MgZnCl₄ (space group P2₁/c) / DFT-r2SCAN / bulk modulus: 17 GPa